Q: What does GGA-PBEsol give for TiCrN2 (P4/mmm) (-2.4% biaxial strain in the (110) plane)?
A: The volume is 9 Å³/atom.

Task: estimate the DFT-LDA result for WTaC2 (C2/m) (-1.5% biaxial strain in the (001) plane).
Answer: volume 10 Å³/atom

Task: estimate the GGA-PBEsol result for GeSc2SeTe3 (Imm2) (remark: doubtful: the gap is so narrow that the bands may be crossed or inverted).
Answer: calculated band gap E_g 0.1 eV

Q: What does GGA-PBE give for Ti3ZrO8 (P-4m2) (+3% uniaxial strain along [001])?
A: The mean transverse strain ε_trans is -0.930 %.

Task: estimate the GGA-PBE result for MnHf10Sb5 (I422).
Answer: ΔE_f -0.4 eV per atom

Q: What does DFT-LDA give for TaK2AsO6 (Fm-3m)?
A: The electron effective mass m* is 0.35 mₑ.

Q: What does GGA-PBE give for AlGaIn3Sb5 (Cm) (+1% uniaxial strain along [100])?
A: The volume is 34 Å³/atom.

Q: What does GGA-PBEsol give for Co2IrRu (P4/mmm) (on the lattice of TaIrCo2) (remark: without LO-TO splitting)?
A: The top zone-centre optical mode is 189 cm^-1.

Q: What does GFN1-xTB (tight binding) give for Si3C (R3m) (-3% uniaxial strain along [0001], other dimensions held) (remark: doubtful: it relaxed to a cell whose proportions differ from the given one's by over 8%)?
A: The mean density of states in a window of roughly ±0.2 eV centred on E_F is 0.089 states/eV per atom, the E_strained − E_unstrained is 12.74 meV per atom and the uniaxial stress (tension positive) is -8.657 GPa.

Task: estimate the rev-vdW-DF2 result for CdGeO2 (P4mm).
Answer: ΔE_f -1.0 eV per atom

Q: What does GGA-PBEsol give for GaIn3N4 (Pm) (+1% biaxial strain in the (010) plane)?
A: The volume is 15 Å³/atom.

Q: What does DFT-LDA give for TiAl2PbO6 (P4/mmm)?
A: The calculated band gap E_g is 0.5 eV.

Task: estimate the r2SCAN meta-GGA result for B4 MgO.
Answer: relative energy (rocksalt phase = 0) 116.7 meV per atom

Task: estimate the GLLB-SC result for rock-salt ZnO (Fm-3m) (+1.6% biaxial strain in the (001) plane).
Answer: harmonic average of the effective mass of holes over crystal directions 0.922 mₑ
As measured, unstrained ZnO (wurtzite, P63mc) has a hole mass of 0.59 m_e (single value).

Q: What does RPBE give for GeSb2S4 (I-4m2)?
A: The ΔE_f is -0.1 eV per atom.

Q: What does PBE+D3 give for trigonal Te (P3_121) (at 8 GPa) (remark: doubtful: it relaxed to a cell whose proportions differ from the given one's by over 8%)?
A: The minimum optical phonon frequency ω_min at the Γ point (imaginary modes negative) is 76.53 cm^-1.

Task: estimate the PBE+D3 result for InTe (R3m) (remark: without LO-TO splitting).
Answer: top zone-centre optical mode 206 cm^-1

Task: estimate the Stillinger-Weber (force field) result for Hg3S2Se (P3m1) (at 3 GPa).
Answer: elastic constant C44 20.17 GPa, Poisson's ratio (Hill) 0.359, aggregate compressional wave velocity V_P 3.500 km/s, transverse wave speed c_T in a polycrystalline solid 1.642 km/s and elastic Debye temperature θ_D 188.4 K

Q: What does GGA-PBE give for Ir5Pt3Si8 (Cm) (on the lattice of Pt3Ni5Si8)?
A: The mean density of states in a window of roughly ±0.4 eV centred on E_F is 0.201 states/eV per atom.

Q: What does GGA-PBE give for Ni3Pd3FeMn (P4mm) (-1% biaxial strain in the (001) plane)?
A: The mean density of states in a window of roughly ±0.2 eV centred on E_F is 0.677 states/eV per atom, the electron spin polarization in an energy window around E_F is -36.73 % and the maximum atom-resolved spin moment is 3.661 μB.

Task: estimate the PET-MAD-S 1.6 (machine-learned potential) result for Ru2HfN3 (P-3m1).
Answer: bulk modulus K 287 GPa

Q: What does PBE+D3(BJ) give for ReWTa2S8 (Pmm2) (+2% biaxial strain in the (010) plane)?
A: The volume is 18 Å³/atom.

Q: What does MACE-MPA-0 (machine-learned potential) give for AsTaTe4 (Cmmm) (at 0.5 GPa)?
A: The volume is 30 Å³/atom.

Q: What does HSE06@PBE give for Al3Ta3N8 (P-6)?
A: The calculated band gap E_g is 2.1 eV.